First-principles data

| formula | case | method | remark | result |
|---|---|---|---|---|
| CF adsorbed on α-quartz SiO2(0001) with 9.7 geminal silanols per nm² | coverage 0.70 per nm², reacted: CHOF (with OH from the surface, on Si) | rev-vdW-DF2//r²SCAN+rVV10 | the same calculation in r2SCAN+rVV10 missed its lab check; other products may be lower | reactive adsorption energy from the gas (negative if exothermic) -1.79 eV |
| H interstitial in amorphous In-Ga-Zn-O (In:Ga:Zn = 5:1:6) | in charge state -1, bonded as H–O(Zn)(In)2 with O–Zn 2.02 Å and O–In 2.13, 2.37 Å, next O 1.91 Å from H | DFT (r2SCAN) | a learned potential made the glass; this method's wavenumbers just missed their lab check | O-H stretching mode frequency (harmonic) 3310 cm-1; O–H bond length 0.987 Å; H Bader charge 0.62 e |